{"compound": "chlorinated monoclinic HfO2(-111), with 2.3 terminal Cl and 6.9 bridging Cl per nm²", "system": "HfCl4 adsorbed, 1.31 nm² cell", "method": "ωB97M-V//r2SCAN+rVV10", "remark": "not checked against measurements; includes the strain of a crowded layer", "molecular adsorption energy (negative if bound) [eV]": -0.63}
{"compound": "bare α-Al₂O₃(0001) slab", "system": "etch step SF4(g) → F (on 1 Al) + SF3 (near the surface, with no covalent bond to it), where the SF3 is held as a cation (SF4 breaking its S-F bond), 1.37 nm² surface cell", "method": "rev-vdW-DF2//r2SCAN+rVV10", "remark": "not checked against measurements", "activation barrier (from the start of the path) [eV]": 0.16, "transition-state energy (relative to the separated reactants) [eV]": -1.67, "reverse barrier [eV]": 0.10}
{"compound": "bixbyite diindium trioxide", "system": "S_O, charge-neutral", "method": "PBEsol (partly with r2SCAN force constants) + T-matrix and Boltzmann transport", "remark": "the same calculation in r2SCAN missed its lab check", "threshold defect concentration (lowering the lattice thermal conductivity at 300 K by 10%) [cm⁻³]": 9.7e+19}
{"compound": "NMe3 adsorbed on bare Mo(110)", "system": "molecular adsorbate, areal density 0.89 nm⁻²", "method": "r2SCAN+rVV10", "deformation energy of the surface [eV]": 0.10, "deformation energy of the adsorbate [eV]": 0.06, "interaction energy of the deformed adsorbate and surface [eV]": -1.51, "nonlocal dispersion term of the adsorption energy [eV]": -0.45}
{"compound": "a-InGaZnO₄ (cooling rate 270 K/ps)", "system": "O atom (bonded to 3 In and 1 Ga; 3.49 Å from the defect) at an O vacancy holding one H (charge -1; as H on metal; the missing O was bonded to 1 In, 1 Ga and 1 Zn; nearest metals Zn at 1.6 Å, In at 2.0 Å, Ga at 2.5 Å, Zn at 3.1 Å and Zn at 3.5 Å)", "method": "r²SCAN", "remark": "such values missed their lab check; a learned potential made the glass; it may ionize in a larger cell; metals trap two of the electrons, and in HSE06 such forms are almost never as stable as charge +1; includes a lasting rearrangement of the glass", "quadrupole coupling C_Q of ¹⁷O [MHz]": 3.37, "field-gradient asymmetry η": 0.44}
{"compound": "OH-terminated α-cristobalite SiO₂(101), 4.9 single SiOH/nm²", "system": "reaction O-SiMe3* + O → O-SiMe2(CH2)* + OH (hydrogen abstraction by a radical; following O-H* + SiMe3(NMe2) → O-SiMe3* + HNMe2; the grafted Si is bonded to one O of the surface), 1.63 nm² surface cell", "method": "transition-state theory on ωB97M-V//r2SCAN+rVV10", "remark": "not checked against measurements", "log10 of the rate of crossing the barrier in s⁻¹ (from the gas at 1 Torr, per free site, 100 °C)": 2.1, "log10 of the rate of crossing the barrier in s⁻¹ (from the gas at 1 Torr, per free site, 200 °C)": 2.7, "log10 of the rate of crossing the barrier in s⁻¹ (from the gas at 1 Torr, per free site, 300 °C)": 3.1, "log10 of the rate of crossing the barrier in s⁻¹ (from the gas at 1 Torr, per free site, 400 °C)": 3.4}
{"compound": "H-atom loss on electron ionization of gaseous C₂H₆ (products: C₂H₅⁺ + H + 2 e⁻)", "system": "parent molecule: ethane", "method": "CCSD(T)//ωB97X-D3(BJ)", "thermochemical threshold energy at 0 K [eV]": 12.37}
{"compound": "magnesium monoxide (MgO)", "space_group": "Fm-3m", "system": "Pd_Mg", "method": "r2SCAN with HSE06 band edges", "remark": "such peaks were too low in GaN", "emission peak if radiative (electron capture at charge +1) [eV]": 2.63}